HSE06 run on near-interfacial V_O defect with one H atom added, a-SiO2 on a-InGaZnO4, 2.2 Å from interface 1 on the amorphous InGaZnO4 side (remark: one site in one model; a metastable level; the passivant doesn't stay bonded at the defect; includes a wider rearrangement of the stack; its depth differs with its charge; this method missed its lab check) finished: ε(+2/+1) − E_VBM, a-InGaZnO4 = 1.62 eV